[r²SCAN+rVV10] SrCo₂GeN [Cmcm], neutral Co-site vacancy, supercell of 30 atoms (remark: doubtful: the cells may be in different spin or electronic states, so their differences needn't come from the stated change): mean density of states in a window of roughly ±0.4 eV centred on EF = 0.475 states/eV per atom, spin polarization around the Fermi energy = 3.13 %, net spin magnetisation per cell = 1.845 μ_B, maximum site-projected spin moment = 1.292 μ_B